When an O atom (bonded to 2 In and 2 Zn at 2.04 to 2.19 Å) in amorphous InGaZnO4 (cooled at 3 K/ps) (defect-free, quenched sample 7) is calculated with LAK on r2SCAN geometries (remark: such values missed their lab check; a learned potential made the glass), the nuclear quadrupole coupling constant C_Q of ¹⁷O is 1.14 MHz.

We ran HSE06 on a pair made of C on the Si site and N on the O site in α-quartz silica (charge 0, spin 1/2, about C1 symmetry, nucleus: C with 3 O at 1.39 Å and 1 N at 1.43 Å, part of the defect, 1.43 Å from the atom with the most spin) and found that its A_iso(¹³C) is -29.2 MHz, its axial component b of the carbon-13 hyperfine tensor (A∥ = a + 2b) is 2.16 MHz, its Voronoi spin population of the atom is -0.007 electrons, its atomic s spin population ρs (PAW sphere) is -0.004 electrons and its integrated p spin density inside the atomic PAW sphere is -0.017 electrons.